Simulation summary

Calculations on NaTlO₂ (R3̄m) with hybrid DFT (HSE06) yield an electronic part of the relative permittivity (ε_el) of 4.33, a refractive index (RI) of 2.08, an optical birefringence of 0.374, a sub-bandgap reflectance of 0.123 and an electronic dipole polarizability of 6.75 Å³ per formula unit.
Calculations on CsGaUO₂(PO₄)₂ (P1̄) with hybrid DFT (HSE06) yield an electronic part of the relative permittivity (ε_el) of 2.47, a refractive index (RI) of 1.57, an optical birefringence of 0.062, a sub-bandgap reflectance of 0.050 and an electronic dipole polarizability of 20.5 Å³ per formula unit.
With hybrid DFT (HSE06), we obtain for monoclinic lithium metatitanate an electronic part of the relative permittivity (ε_el) of 4.09, a refractive index (RI) of 2.02, an optical birefringence of 0.274, a sub-bandgap reflectance of 0.114 and an electronic dipole polarizability of 6.38 Å³ per formula unit.
With DFT (r2SCAN), we obtain for BiCuO2 (C2/m) an electronic part of the relative permittivity (ε_el) of 5.95, an ionic dielectric constant ε_ion of 20.7, a refractive index (RI) of 2.44, an optical birefringence of 0.213, a sub-bandgap reflectance of 0.175 and an electronic dipole polarizability of 10.2 Å³ per formula unit.
With r2SCAN+U and HSE06, we obtain for LaFeGe₂O₇ (P2₁/c) an electronic part of the relative permittivity (ε_el) of 3.71, an ionic dielectric constant ε_ion of 7.67, a refractive index (RI) of 1.93, an optical birefringence of 0.102, a sub-bandgap reflectance of 0.100 and an electronic dipole polarizability of 16.2 Å³ per formula unit.
Calculations on Ba₂MnO₃ (C2/c) with hybrid DFT (HSE06) yield an electronic part of the relative permittivity (ε_el) of 4.01, a refractive index (RI) of 2.00, an optical birefringence of 0.019, a sub-bandgap reflectance of 0.112 and an electronic dipole polarizability of 12.8 Å³ per formula unit.
Calculations on rhombohedral dichromium trisulfide with hybrid DFT (HSE06) yield an electronic part of the relative permittivity (ε_el) of 9.38, a refractive index (RI) of 3.06, an optical birefringence of 0.084, a sub-bandgap reflectance of 0.258 and an electronic dipole polarizability of 15.1 Å³ per formula unit.
With hybrid DFT (HSE06), we obtain for ZnC₆H₂O₄N₂·2H₂O (P1̄) an electronic part of the relative permittivity (ε_el) of 2.84, a refractive index (RI) of 1.69, an optical birefringence of 0.384, a sub-bandgap reflectance of 0.065 and an electronic dipole polarizability of 17.4 Å³ per formula unit.
With hybrid DFT (HSE06), we obtain for BaAgF₅ (P1̄) an electronic part of the relative permittivity (ε_el) of 2.70, a refractive index (RI) of 1.64, an optical birefringence of 0.238, a sub-bandgap reflectance of 0.059 and an electronic dipole polarizability of 9.22 Å³ per formula unit.
Calculations on BaMgSbF (P4/nmm) with hybrid DFT (HSE06) yield an electronic part of the relative permittivity (ε_el) of 6.32, a refractive index (RI) of 2.51, an optical birefringence of 0.416, a sub-bandgap reflectance of 0.185 and an electronic dipole polarizability of 15.6 Å³ per formula unit.
Calculations on Au2B2SeS3 (C2) with hybrid DFT (HSE06) yield an electronic part of the relative permittivity (ε_el) of 8.43, a refractive index (RI) of 2.90, an optical birefringence of 0.285, a sub-bandgap reflectance of 0.238 and an electronic dipole polarizability of 22.8 Å³ per formula unit.
With r2SCAN+U and HSE06, we obtain for Sr₄MnTiO₈ (Cmmm) an electronic part of the relative permittivity (ε_el) of 4.51, an ionic dielectric constant ε_ion of 20.4, a refractive index (RI) of 2.12, an optical birefringence of 0.038, a sub-bandgap reflectance of 0.130 and an electronic dipole polarizability of 23.8 Å³ per formula unit.